DFT results

We ran r²SCAN+rVV10 on monoclinic Y4RhBr5 in C2/m and found that its magnetisation μ0M is 0.001 T and its spin polarization of the density of states at the Fermi level is 10 %. We ran r²SCAN+rVV10 with HSE06 band edges on the ScAl3N4(010) [wurtzite (11-20)]/GeSb2Te4(0001) interface (remark: this method missed its lab check) and found that its ΔEc (ScAl3N4 relative to GeSb2Te4) is 3.37 eV. We ran r2SCAN on Cs2Mn2Cl7 in Cmmm and found that its Curie-Weiss temperature θCW is 224 K. When p-type transport in CrVO4-type thallic phosphate is calculated with HSE06 + SOC, the Seebeck coefficient at 900 K and a carrier concentration of 1e+18 cm⁻³ is 774 μV/K, the Seebeck coefficient at 900 K and a carrier concentration of 1e+19 cm⁻³ is 576 μV/K, the Seebeck coefficient at 900 K and a carrier concentration of 1e+20 cm⁻³ is 379 μV/K and the Seebeck coefficient at 900 K and a carrier concentration of 1e+21 cm⁻³ is 188 μV/K. We ran r²SCAN + SOC on tetragonal MnAg4Au5 in P4/mmm and found that its m_orb(Mn) for M ∥ c is 0.002 μ_B and its m_orb(Mn) for M ∥ a is -0.005 μ_B. We ran r2SCAN on tetragonal LaY3Mg2 in P4/mmm and found that its modulus of the magnesium nuclear quadrupole coupling e²Qq/h is 0.254 MHz and its frequency of the uppermost Mg NQR line is 0.076 MHz. We ran r2SCAN on ZrIrPtZn in I-4m2 and found that its modulus of the iridium nuclear quadrupole coupling e²Qq/h is 148 MHz, its frequency of the uppermost Ir NQR line is 73.9 MHz, its principal EFG component Vzz at the Pt site is 12.5 ×10²¹ V/m² and its electric field gradient asymmetry η at the platinum nucleus is 0.00. We ran r2SCAN on the 197Au Mössbauer spectrum of orthorhombic Sc4Cu3Au in Pmmm and found that its electric quadrupole splitting at the gold nucleus is 0.96 mm/s, its principal EFG component Vzz at the Au site is 9.00 ×10²¹ V/m² and its electric field gradient asymmetry η at the gold nucleus is 0.17. When orthorhombic Cr2CoRu in Immm is calculated with r²SCAN + SOC, the m_orb(Cr) for M ∥ c is -0.016 μ_B, the m_orb(Ru) for M ∥ c is 0.050 μ_B, the Cr orbital magnetic moment (spin quantization axis along b) is -0.005 μ_B, the Co orbital magnetic moment (spin quantization axis along b) is 0.064 μ_B and the Ru orbital magnetic moment (spin quantization axis along b) is 0.049 μ_B. When cubic Nb6MnSn in Pm-3 is calculated with r2SCAN, the mean spins by Hirshfeld partitioning (Mn) is 3.27 μB. We ran r²SCAN shifted to the HSE06 gap on KPb2CuF8 in P-1 and found that its direct contribution to the absorption coefficient at 589 nm is 8.0 per μm. We ran r²SCAN with HSE06 band edges on a Ni_i center in anatase titanium(IV) oxide (in the growth that favours it most) and found that its formation energy at the VBM for charge state +4 is -7.60 eV, its formation energy at the VBM for charge state +3 is -6.59 eV and its formation energy at the VBM for charge state +2 is -4.78 eV. When monoclinic Ni8GaB2 in C2/m is calculated with r2SCAN, the single-crystal elastic constant C66 is 21.1 GPa, the single-crystal elastic constant C15 is -17.3 GPa, the single-crystal elastic constant C25 is -3.4 GPa and the single-crystal elastic constant C35 is -7.1 GPa. We ran r²SCAN+rVV10 with HSE06 band edges on a Te_i center in rhombohedral ordered ZnTe0.25Se0.75 in R3m (in the growth that favours it most) (remark: further charges may be stable) and found that its formation energy at the VBM for charge state 0 is 2.72 eV and its formation energy at the VBM for charge state -2 is 5.99 eV. We ran r²SCAN+rVV10 on rhombohedral Cs5AuBi2 in R-3m and found that its principal EFG component Vzz at the Au site is -43.8 ×10²¹ V/m², its electric field gradient asymmetry η at the gold nucleus is 0.00, its modulus of the gold nuclear quadrupole coupling e²Qq/h is 580 MHz and its frequency of the uppermost Au NQR line is 290 MHz. When the 2D heterostructure BiClTe/WSeTe is calculated with HSE06 with a spin-orbit shift, the calculated energy gap of WSeTe is 1.493 eV and the calculated energy gap of BiClTe is 1.337 eV. When rhombohedral K2CaMnBr6 in R-3 is calculated with r²SCAN + SOC, the m_orb(Mn) for M ∥ c is 0.012 μ_B and the m_orb(Mn) for M ∥ a is 0.012 μ_B. When rhombohedral Zr2Fe3Co in R-3m is calculated with r²SCAN + SOC, the m_orb(Zr) for M ∥ c is -0.021 μ_B, the m_orb(Fe) for M ∥ c is 0.050 μ_B, the m_orb(Zr) for M ∥ a is -0.021 μ_B and the m_orb(Fe) for M ∥ a is 0.052 μ_B. When the 197Au Mössbauer spectrum of Rb4AuO4 in I4/m is calculated with r2SCAN, the electric quadrupole splitting at the gold nucleus is 0.77 mm/s, the principal EFG component Vzz at the Au site is 7.30 ×10²¹ V/m² and the electric field gradient asymmetry η at the gold nucleus is 0.00. We ran r²SCAN + SOC on monoclinic Y4TiO4Se4 in C2/m (remark: The undoped crystal's own electrons and holes change the coefficient by 10 μV/K or more up to 10¹⁸ per cm³ at 600 K and up to 10²⁰ at 900 K, and the second set's often at heavier doping and lower temperature too. Those values, of which some even have their sign reversed, hang on the gap, and on giving electrons and holes the same relaxation time. r2SCAN usually makes a gap too narrow. HSE06 gives these bands a gap of 1.18 eV) and found that its thermopower S at 300 K (undoped, direction of third-highest electrical conductivity) is 794 μV/K. When cubic ScCoPtGa in F-43m is calculated with r²SCAN + SOC, the m_orb(Co) for M ∥ c is 0.039 μ_B and the m_orb(Co) for M ∥ a is 0.048 μ_B. We ran r²SCAN with HSE06 band edges on a W_Nb center in rhombohedral Ca2LaNbO6 in R3 (in the growth that favours it most) and found that its defect formation energy at mid-gap is -0.45 eV. We ran r²SCAN + SOC on hexagonal Nb6FeP2 in P-62m and found that its m_orb(Fe) for M ∥ c is 0.024 μ_B and its m_orb(Fe) for M ∥ a is 0.025 μ_B. We ran r²SCAN+rVV10 on the 197Au Mössbauer spectrum of CsK2Au3Bi2 in R-3m and found that its electric quadrupole splitting at the gold nucleus is -3.79 mm/s, its principal EFG component Vzz at the Au site is -35.6 ×10²¹ V/m² and its electric field gradient asymmetry η at the gold nucleus is 0.19.